Computed values

With r²SCAN+SOC, we obtain for tetragonal RhPt8 (I4/mmm, #139) (uniaxial strain ε = +1.5% along [001]) a density of states within about 0.2 eV of the Fermi level of 1.664 states/eV per atom, an energy relative to the unstrained cell of 1.840 meV/atom and a uniaxial stress, positive in tension of 2.509 GPa.
With LDA, we obtain for monoclinic NiAgIr3 (Cm, #8) a density of states within about 0.2 eV of the Fermi level of 1.268 states/eV per atom.
Calculations on orthorhombic BaCuZn2 (Cmcm, #63) ((100) biaxial strain, ε∥ = +3%, ε⊥ = 0) with GGA-PBEsol (remark: doubtful: the average over energy may be far from the value at the Fermi level itself, and can even change the other way) yield a density of states within about 0.2 eV of the Fermi level of 0.485 states/eV per atom.
Calculations on hexagonal Ti2NbCu6 (P6/mmm, #191) with r²SCAN yield a density of states within about 0.2 eV of the Fermi level of 0.515 states/eV per atom.